First-principles data

| crystal | method | shortest interatomic distance to Ag at the equilibrium adsorption site (lowest in energy) [Å] | zad − z_top(clean) at the lowest-energy site [Å] | Bader partial charge at the energetically preferred site [e] | absolute Hirshfeld spin moment of the adatom at its most stable site [Bohr magnetons] | hcp-site energy referenced to the fcc site [eV] |
|---|---|---|---|---|---|---|
| lone Ti atom adsorbed on Ag(111) with both in-plane lattice constants expanded by 1.5% | r2SCAN+rVV10 | 2.73 | 2.05 | 0.83 | 2.44 | -0.007 |